Simulation summary

crystal  space group  system  functional  remark  electron affinity [eV]
CaBi2O4  Fdd2  (010) surface, 6.0 Å film  HISS+SOC  -  2.83
SiBiTe₃  -  neutral Te_Bi defect in a sheet, 30-atom supercell  HSE06+SOC  doubtful  4.51
Ga₆Te₃SeS₂  Cm, no. 8  isolated sheet, 1 monolayer  HLE16  doubtful  4.43
YSc₂N₃(100) surface  P4/nmm, no. 129  6.5 Å thick layer  PBEsol  -  2.34
SrGe₂As₂  -  isolated sheet  PBEsol  -  3.74
Ga₃AlBAs₅(010) surface  Cm, no. 8  7.7 Å thick layer  PBEsol+D3(BJ)  -  4.13
Ga5AlP4As2  Cm  (010) surface, 11.7 Å film  HISS+SOC  -  4.03
Al₅As₃Sb₂(11-20) surface  R3m, no. 160  8.3 Å thick layer  HSE06  -  4.03
MgCdSSe(010) surface  Pm, no. 6  18.7 Å thick layer  PBEsol  -  4.21
Na₄TlI₅(010) surface  Immm, no. 71  9.9 Å thick layer  HSE06  -  2.10
AgZn₂AlSe₄(100) surface  I-42m, no. 121  14.4 Å thick layer  PBEsol+D3(BJ)  -  4.90
Al₂B₄N₅P  R3, no. 146  isolated sheet, layer count 2  rev-vdW-DF2  doubtful  4.44
YNbN2O  Pmc21  (010) surface, 6.2 Å film  HISS  -  3.40
CsO  Cmce  (110) surface, 15.9 Å film  LDA  -  1.09
Na2ZrCl6  R-3  sheet, 2 layers  HSEsol  -  4.00
La₂AuP₂O(110) surface  C2/m, no. 12  8.0 Å thick layer  MS1  -  2.45
Sc₃Ga₂N₅(010) surface  Immm, no. 71  8.9 Å thick layer  HISS  -  2.29
TaGaOCl4  C2  sheet, 2 layers  rVV10  -  5.24
ReSTe  P-1, no. 2  isolated sheet, layer count 3  revTPSS  -  4.07
Ag₆TeO₆(11-20) surface  R-3, no. 148  5.1 Å thick layer  HSE06  -  4.46
UO₂F₂  R-3m, no. 166  isolated sheet, layer count 2  HISS  -  4.77
GaAl4N5  I-4  (100) surface, 10.4 Å film  PBEsol  -  5.10
Ba₂Se₃(010) surface  Cmc2₁, no. 36  4.4 Å thick layer  HSE12  -  2.33
CsSrCl₃(100) surface  P4/mbm, no. 127  3.9 Å thick layer  r2SCAN+D3(BJ)  -  1.67